Computed values

## Co2 Sn1 Zr2, (100) surface slab, about 11 Å thick (on the ordered crystal's own axes), with Ir for the outermost Co
r²SCAN results
density of states within about 0.2 eV of the Fermi energy: 0.628 states/eV per atom